## alpha-silicon nitride in P31c, Pd atom occupying a Si lattice site, Wyckoff position 6c, coordinated by 4 N at an average distance of 1.74 Å
r2SCAN with HSE06 band edges results
remark: such peaks were too low in GaN
emission peak if radiative (hole capture at charge -2): 2.52 eV

## HfZrO4 in P21, P on Hf's site, an ordered alloy
r2SCAN with HSE06 band edges results
remark: such peaks were too low in GaN; this method missed its lab check on levels
emission peak if radiative (hole capture at charge -1): 1.72 eV

## B-tantalum pentoxide, interstitial Ti atom
r2SCAN with HSE06 band edges results
remark: a lower state may be missing; such peaks were too low in GaN
emission peak if radiative (hole capture at charge +3): 2.49 eV

## alpha-arsenic triselenide, interstitial Zn atom
r2SCAN+rVV10 with HSE06 band edges results
remark: a lower state may be missing; such peaks were too low in GaN
emission peak if radiative (hole capture at charge 0): 0.67 eV